MgNi2Zn3 in P6/mmm / PBEsol / min. optical phonon freq. at Γ (imag. as negative): 37.18 cm-1